crystal  case  functional  remark  relative energy with respect to the wurtzite film [meV per formula unit]
GaN in the flat-layer P6_3/mmc-type hexagonal structure (planarity imposed), 33.3% of cation sites occupied by Lu  clamped to the wurtzite phase's (0001) plane at -1% biaxial strain, one quasi-random Ga32Lu16N48 cell  LDA  not checked against measurements  394.3
h-BN-like Al₀.₇₅Sc₀.₂₅N with 6.25% Hf and 2.08% compensating vacancies on the cation sublattice, constrained to be planar  clamped to the wurtzite phase's (0001) plane at -1% biaxial strain, one quasi-random Al32Sc12Hf3N48 cell  r²SCAN  not checked against measurements  262.8
GaN in the flat-layer P6_3/mmc-type hexagonal structure (planarity imposed), 33.3% of cation sites occupied by Gd  clamped to the wurtzite phase's (0001) plane at +3% biaxial strain, one quasi-random Ga32Gd16N48 cell  r²SCAN  not checked against measurements  250.8
ZnO in the flat-layer P6_3/mmc-type hexagonal structure (planarity imposed), 25% of cation sites occupied by Be  clamped to the wurtzite phase's (0001) plane at +1% biaxial strain, one quasi-random Zn36Be12O48 cell  PBEsol  not checked against measurements  205.2